* monoclinic ZrO2 (P21/c), Sc on Zr's site: r2SCAN (remark: this charge state isn't settled) Bader charge of the Sc atom (defect charge +2) 2.10 e, Bader charge of the Sc atom (defect charge +1) 2.12 e, Bader charge of the Sc atom (defect charge -1) 2.12 e
* 4H-SiC (P63mc), W on Si's site, 4H polytype, charge +1, spin 1/2, on the quasi-cubic site of Si, about Cs symmetry: r2SCAN on HSE06 geometries net spin on all the C atoms 0.14 electrons, net spin on all the Si atoms 0.17 electrons, net spin on all the W atoms 0.68 electrons
* HCO_ad → CO_ad + H_ad on δ-Ni2Si (100) (Ni-terminated, axes b < a < c): rev-vdW-DF2 C-H distance in the transition state (breaking bond) 1.34 Å, magnitude of the transition state's imaginary frequency (rigid slab) 479 cm-1, net Bader charge on the adsorbate in the transition state -0.27 e, zero-point correction to the forward barrier -0.16 eV
* the reaction Ti(CH3NCH2)(N(CH3)2)3* → Ti(N(CH3)2)3* + CH3NCH2* on Al-terminated γ-TiAl(110): harmonic transition-state theory on rev-vdW-DF2 (remark: this method missed its lab check on barriers; a lower path, on which other bonds change too, may exist) log10 of the forward rate constant in s⁻¹ (200 °C) 7.0, log10 of the forward rate constant in s⁻¹ (300 °C) 8.2, log10 of the forward rate constant in s⁻¹ (400 °C) 9.0, log10 of the backward rate constant in s⁻¹ (300 °C, per site at unit coverages) 0.0
* amorphous In-Zn oxide (In:Zn = 1:5), Zn atom (bonded to 4 O; 2.34 Å from the defect) at interstitial H (charge +1; as a hydroxyl; nearest metals Zn at 2.3 Å, Zn at 2.4 Å, Zn at 2.4 Å, Zn at 2.5 Å and Zn at 2.9 Å): r2SCAN (remark: such values missed their lab check; a learned potential made the glass; includes a lasting rearrangement of the glass) quadrupole coupling C_Q of ⁶⁷Zn 21.2 MHz, field-gradient asymmetry η 0.46
* (21-30)-oriented 180° domain wall in CuI with the wurtzite structure, IDB*-type boundary kinked every 2½ cells, advancing by displacement of its kinks, biaxially strained by -3% in the plane normal to the polar axis: r2SCAN+rVV10 (remark: not checked against measurements; small changes of the gap are unreliable) calculated band gap (of a single domain, on the supercell's k-mesh) 1.72 eV, calculated band gap (with the walls, on the supercell's k-mesh) 1.66 eV, valence band edge relative to a single domain's -0.04 eV, conduction band edge relative to a single domain's -0.11 eV
* InGaZnO4 (P2/m), Au on the Ga site, Ga and Zn ordered in rows, charge +1, spin 1/2, about Cs symmetry, nucleus: O with 1 Ga at 1.85 Å, 1 Au at 1.99 Å and 1 Zn at 2.04 Å, 3.42 Å from the atom with the most spin, mean of 2 alike: DD-PBE0 on HSE06 geometries (remark: the sign means little, as η is near 1) quadrupole coupling eQVzz/h of ¹⁷O -7.43 MHz
* Cu (Fm-3m), H interstitial, at 1 bar H2, assuming no compound formation: r2SCAN+rVV10 on rescaled r2SCAN geometries log10 of the solubility in H atoms per host atom (100 °C) -8.6, log10 of the solubility in H atoms per host atom (400 °C) -6.2, log10 of the solubility in H atoms per host atom (800 °C) -5.1
* B(O)H⁺ → BH⁺ + O (gas phase): ωB97M-V//ωB97X-D3(BJ) (remark: not checked against measurements) dissociation energy at 0 K 6.22 eV
* regular silicon-silicon bond near the interface of SiO2 on Si(001), Δz = 1.6 Å into Si from interface 2, bonded to 1 O, 3 Si: HSE06 (remark: one site in one model; shallow levels aren't counted) stable charge across the gap of Si 0.00 e
* amorphous In-Ga-Zn oxide (In:Ga:Zn = 4:1:1), O atom (neighbours Ga at 1.91 Å (which has 4 O), Zn at 2.04 Å (4 O), In at 2.14 Å (5 O), In at 2.21 Å (6 O); 3.8 Å from the defect) at an O vacancy (charge +2; the missing O was bonded to 2 In, 1 Ga and 1 Zn; nearest metals Ga at 2.3 Å, In at 2.3 Å, In at 2.5 Å, Zn at 2.7 Å and In at 3.6 Å): r2SCAN with half a core hole (remark: such values missed their lab check; a learned potential made the glass; includes a lasting rearrangement of the glass) shift of the onset of the O K-edge absorption (relative to the same atom without the defect) 0.36 eV, shift of the centroid of the O K-edge absorption (relative to the same atom without the defect) -0.03 eV
* free-standing h-BN monolayer with one six-membered ring removed, plus one Zn adatom: r2SCAN+rVV10 (remark: this method missed its lab check) binding energy (at its deepest site, against the free atom, positive if bound) 2.47 eV, energy relative to bulk Zn (at its deepest site) -0.78 eV, energy relative to an adatom on the pristine sheet (at its deepest site) -2.33 eV
* Si0.5Ge0.5(100)-(2×1), with one H on each dimer atom, etch step (*Ge)2(*SiH)GeH + H2O(g) → (*Ge)2GeH(OH) + *SiH2 (H2O breaking the Ge-Si dimer bond), 1.22 nm² supercell: RPBE//r2SCAN+rVV10 (remark: r2SCAN+rVV10 missed its lab check on barriers; one random arrangement of the alloy) activation barrier (from the adsorbed state) 1.43 eV, transition-state energy (relative to the separated reactants) 1.53 eV, reverse barrier 1.21 eV, overall barrier (largest rise from any state to a later one) 1.53 eV
* gas-phase dissociative electron attachment e⁻ + SiMe2I2 → SiMe2I⁻ + I: B2GP-PLYP-D3(BJ)//ωB97X-D3(BJ) (remark: not checked against measurements) thermochemical threshold energy at 0 K 1.55 eV
* zinc-blende InP (F-43m), vacancy of In, net spin 2 μB at charge -1 and 1 μB at charge -2: HISS (remark: the same atoms are lower as another defect; the spin is unsure; the carrier changes its orbital on the way; from an extrapolated curve; such barriers missed their lab check, and real ones can be far lower) classical capture barrier from the configuration-coordinate curves (electron capture at charge -1) 0.04 eV, classical capture barrier from the configuration-coordinate curves (hole capture at charge -2) 0.24 eV
* gas-phase reaction Cr(CO)5(NCMe) → Cr(CO)4(NCMe) + CO, NCMe: acetonitrile: CCSD(T)//PBE0-D3(BJ) (remark: the program warned about an electronic state) bond dissociation enthalpy at 298 K 153.9 kJ/mol